Simulation summary

With r2SCAN+rVV10, we obtain for C22H18N4O4 (P-1) an elastic modulus c44 of 14.5 GPa, an elastic modulus c55 of 5.6 GPa, an elastic modulus c66 of 7.3 GPa, an elastic modulus c14 of 0.0 GPa, an elastic modulus c15 of 1.3 GPa and an elastic modulus c16 of 0.1 GPa.
With r2SCAN, we obtain for V4Cr5Al (P4/mmm) an interband imaginary permittivity ε″ at 3 eV of 30 and an interband imaginary permittivity ε″ at 5 eV of 9.1.
Calculations on BaPd2In3 (Cmcm) with r2SCAN yield an elastic modulus c44 of 33.9 GPa, an elastic modulus c55 of 27.3 GPa and an elastic modulus c66 of 20.5 GPa.
With r2SCAN, we obtain for Y5Al2Se2 (Cmce) a mean Y Bader volume of 18.5 Å^3, a mean Al Bader volume of 33.1 Å^3 and a mean Se Bader volume of 33.5 Å^3.
With r2SCAN, we obtain for ordered Mg0.5Zn0.5Pt (P4/mmm) a ρ × λ (worst axis) of 12.7 ×10⁻¹⁶ Ω m².
Calculations on MgPd6As4 (P-6m2) with r2SCAN yield an average Mg Bader charge of 1.63 e, an average Pd Bader charge of -0.15 e and an average As Bader charge of -0.18 e.
With r2SCAN, we obtain for RbEuZrF7 (Cmcm) an electron mass parallel to the c-axis of 7.9 m_e, an electron effective mass along b of 22 m_e and an electron m* (∥ a) of 37 m_e.
Calculations on CaLaY2 (R-3m) with r2SCAN yield a ħω_p (intraband, unscreened) of 2.68 eV, a minimum unscreened ħω_p over polarizations of 2.59 eV, a lowest volume plasmon energy Ep of 10.06 eV, a plasmonic quality factor −ε1/ε2 at 633 nm of 0.53, a solar-weighted absorptance of an optically thick sample of 35 % and a T_vis of a 10 nm film of 30 %.